Calculated properties

Calculations on CsCl-type TlI in Pm3̄m, #221 with a model fitted to full electron-phonon transport (PBEsol, on bands fitted to HSE06's, with spin-orbit coupling) yield an optimal orientation-averaged p-type S²σ from a model fitted to full e-ph matrix elements of 5.5 μW/(cm K²).